Computed values

Q: What does r2SCAN ΔSCF on r2SCAN+rVV10 geometries give for a surface Ru atom (bonded to 3 H and 9 Ru, and to S of the adsorbate; 0.1 Å above the adsorbate-free surface's top heavy atom; one of 3 alike) beside adsorbed atomic S on ruthenium (0001) bearing a complete H adlayer in the fcc positions (areal coverage of 0.99 per square nanometer)?
A: The Ru 3d5/2 BE (vs. EF, one-point calibration to experiment) is 279.93 eV, the EB(Ru 3d5/2) − EB(substrate Ru 3d5/2) is -0.06 eV, the initial-state contribution to the Ru 3d5/2 core-level shift relative to the substrate peak is -0.07 eV and the final-state component of the Ru 3d5/2 CLS (referenced to the substrate line) is 0.01 eV.